DFT results

| Crystal | Space group | System | Theory | Remark | Result |
|---|---|---|---|---|---|
| baddeleyite-type hafnium oxide | - | complex of Al substituting for Hf and an O vacancy, O sublattice position coordinated by 3 Hf atoms, mean separation 2.08 Å, total spin magnetization 1 μB (charge state +2), 0 μB (charge state +1), metastable state of the +1 defect | DD-r²SCAN | the host also self-traps holes; such values missed their lab check | optical ionization energy (vertical) for hole detrapping from charge +2 2.80 eV |
| hexagonal La2O3 | P-3m1 | Bi on La's site, net spin 1 μB at charge +1 and 0 μB at charge 0 | r2SCAN meta-GGA | one charge is never the lowest (negative U); the host also self-traps holes; such energies were too low in their lab check | optical ionization energy (vertical) for hole detrapping from charge +1 1.08 eV |
| HfZrO4 (HZO) | Pc, monoclinic | complex of Y substituting for Zr and an O vacancy, O site, CN = 1 Hf + 2 Zr, ⟨d⟩ = 2.11 Å, M = 1 μB (q = +2) and 0 μB (q = +1) | DD-r²SCAN | the host also self-traps holes; such values missed their lab check | optical ionization energy (vertical) for hole detrapping from charge +2 2.20 eV |
| rutile titanium dioxide | P42/mnm, tetragonal | Pt substituting for Ti, total spin moment of 0 μB in the 0 charge state and 1 μB in the -1 charge state | HSE06 hybrid DFT | depends on the cell's size; such energies were too low in their lab check | vertical excitation energy from the defect level to the CBM, initial charge state -1 1.36 eV |
| alpha-alumina | - | complex of Ga substituting for Al and an O vacancy, total spin moment of 1 μB in the -1 charge state and 0 μB in the -2 charge state | HISS | such values missed their lab check | vertical excitation energy from the defect level to the CBM, initial charge state -2 3.05 eV; E_em for hole capture at q = -2 (vertical, if radiative) 6.40 eV |
| α-quartz silica | - | complex of B substituting for Si and P substituting for Si, total spin moment of 1 μB in the -1 charge state and 0 μB in the -2 charge state, with a metastable structure in the -1 charge state | DD-r²SCAN | one charge is never the lowest (negative U); the pair isn't bound at some charges; such values missed their lab check | vertical excitation energy from the defect level to the CBM, initial charge state -2 6.11 eV; E_em for hole capture at q = -2 (vertical, if radiative) 4.47 eV |
| cubic indium oxide | - | Re substituting for In, In site with O coordination number 6 and average bond distance 2.19 Å, supercell moment 0 μB for charge +4, 1 μB for charge +3 | HISS | the host also self-traps holes; such values missed their lab check | optical ionization energy (vertical) for hole detrapping from charge +4 1.80 eV |
| β-gallium oxide | - | complex of C substituting for O and an O vacancy, O sites: CN = 3 to Ga, d_avg = 1.91 Å, and CN = 4 to Ga, d_avg = 2.01 Å, M = 1 μB (q = -1), 0 μB (q = -2), metastable at q = -2 | r2SCAN meta-GGA | one charge is never the lowest (negative U); such energies were too low in their lab check | vertical excitation energy from the defect level to the CBM, initial charge state -2 0.99 eV |
| 4H-silicon carbide | - | complex of a Si-on-C antisite defect and a H interstitial defect, hexagonal C site, spin moment 0 μB in charge state +1 and 1 μB in charge state 0, metastable in charge state +1 | HISS | one charge is never the lowest (negative U); such values missed their lab check | vertical excitation energy from the defect level to the CBM, initial charge state 0 2.39 eV; E_em for hole capture at q = 0 (vertical, if radiative) 1.29 eV |
| monoclinic zirconia | P21/c, monoclinic | N substituting for O, O sublattice position coordinated by 3 Zr atoms, mean separation 2.09 Å, total spin magnetization 1 μB (charge state +4), 0 μB (charge state +3), metastable state of the +4 defect | r2SCAN meta-GGA | it has rearranged away from the named sites; one charge is never the lowest (negative U); the spin is unsure; the host also self-traps holes; such energies were too low in their lab check | optical ionization energy (vertical) for hole detrapping from charge +4 1.90 eV |
| Si (silicon) | - | complex of a Bi substitutional and a Sb substitutional, total spin moment of 1 μB in the +1 charge state and 0 μB in the 0 charge state | DD-r²SCAN | it has rearranged away from the named sites; the pair isn't bound at some charges; such values missed their lab check | vertical excitation energy from the defect level to the CBM, initial charge state 0 0.68 eV; E_em for hole capture at q = 0 (vertical, if radiative) 0.47 eV |